* an isolated pair of neutral Fe and Sb atoms, lowest electronic state found, positive if the Sb end is positive: scalar-relativistic r²SCAN dipole moment (0.7 Å apart) -1.10 D, dipole moment (0.8 Å apart) 0.33 D, dipole moment (0.9 Å apart) -1.94 D, dipole moment (1 Å apart) -0.36 D, dipole moment (1.1 Å apart) -0.73 D, dipole moment (1.2 Å apart) -0.64 D
* the reaction Rh(CH2CHCHCH2)* → Rh(CH2CHCCH2)* + H* on Rh(211): r²SCAN+rVV10//rev-vdW-DF2 (remark: the same calculation in rev-vdW-DF2 missed its lab check; the slab's lower magnetic state isn't used) activation barrier from the adsorbed reactant 0.77 eV
* SiI4 adsorbed on a free monolayer of MoS2, coverage 0.72 per nm², intact: RPBE-D3//r²SCAN+rVV10 (remark: not checked against measurements) adsorption energy (negative if bound) -0.65 eV
* free-standing α-Ga2O3(11-20) slab (corundum, R-3c) with 6 cation layers, indexed on a 5.0 × 5.0 × 13.4 Å cell, with 2 HF taken up on each face per 39 Å² cell: PBEsol on r²SCAN+rVV10 geometries (remark: not checked against measurements; sensitive to the arrangement of H) magnitude of the difference between its faces' vacuum levels 0.00 eV